At the hybrid DFT (HSE06) level, Vac_F^0 (6-fold site) in Cs2HgF5 (P4/mmm) (32 atoms per supercell, pure elements as reference) (remark: doubtful: it includes the strain energy of another functional's geometry) shows a formation enthalpy of 0.70 eV.

According to DFT (r2SCAN), Vac_Cu^0 (6-fold site) in YCu4Ga (Cmmm) (36 atoms per supercell, pure elements as reference) has a formation enthalpy of 0.93 eV.

At the MS1 level, Vac_Ag^0 in Rb5AgSb2 (R-3m) (32 atoms per supercell, pure elements as reference) (remark: doubtful: it includes the strain energy of another functional's geometry) shows a formation enthalpy of 1.23 eV.

At the DFT (r2SCAN) level, As_i^0 in Ga4N2PAs (Cm) (32 atoms per supercell, pure elements as reference) shows a formation enthalpy of 2.80 eV.

At the SevenNet-l3i5 (machine-learned potential) level, Vac_Yb^0 in YbPb (P4/mmm) (32-atom simulation cell, Pb-rich chemical potentials) shows a formation enthalpy of 0.59 eV.

According to MACE-MPA-0 (machine-learned potential), a neutral In interstitial in In2Ga2BAs5 (Cm) (50-atom cell, from the pure elements) has a formation enthalpy of 1.12 eV.

At the SevenNet-l3i5 (machine-learned potential) level, Vac_Cs^0 in tetragonal CsAgCl2 (32 atoms per supercell, pure elements as reference) shows a formation enthalpy of 3.40 eV.

At the hybrid DFT (HSE06) level, a neutral Co-on-B antisite in Ti3Co5B2 (P4/mbm) (40-atom cell, from the pure elements) (remark: doubtful: it includes the strain energy of another functional's geometry) shows a formation enthalpy of 2.38 eV.

According to hybrid DFT (HSE06), Sn_i^0 in Cd6SnO8 (Fm-3m) (30 atoms per supercell, pure elements as reference) (remark: doubtful: it includes the strain energy of another functional's geometry) has a formation enthalpy of 2.58 eV.

According to hybrid DFT (HSE06), Vac_Au^0 in CaAu2Si2 (I4/mmm) (25 atoms per supercell, pure elements as reference) (remark: doubtful: it includes the strain energy of another functional's geometry) has a formation enthalpy of 1.11 eV.

According to hybrid DFT (HSE06), Hg_Te^0 (site 6 of 7) in Cd5Hg2Te7 (Cm) (42 atoms per supercell, pure elements as reference) (remark: doubtful: it includes the strain energy of another functional's geometry) has a formation enthalpy of 3.36 eV.

According to hybrid DFT (HSE06), Ni_Y^0 in YNiCuZn (R3m) (32 atoms per supercell, pure elements as reference) (remark: doubtful: it includes the strain energy of another functional's geometry) has a formation enthalpy of 3.01 eV.